We ran DFT-PBE on orthorhombic NiMo2B2 and found that its formation energy is -0.49 eV/atom.
When Pb2TiTcO6 (lead titanium technetium oxide) in Pc is calculated with r2SCAN+U, the formation energy is -2.06 eV/atom.
We ran DFT-r2SCAN on TlAuTe2 in P4/mbm and found that its formation energy is -0.21 eV/atom.
We ran DFT-r2SCAN on Pt2ZnAl intermetallic in P4/mmm and found that its formation energy is -0.86 eV/atom.
When Al6C3N2 in R-3m is calculated with DFT-r2SCAN, the formation energy is -0.63 eV/atom.
We ran DFT-PBE on KPtTl3 intermetallic in Pm-3m and found that its formation energy is -0.05 eV/atom.
When NaAuF4 in P42/m is calculated with DFT-r2SCAN, the formation energy is -1.81 eV/atom.
We ran r2SCAN+rVV10 on Li6NiCl8 (lithium nickel chloride) in Fm-3m and found that its formation energy is -1.93 eV/atom.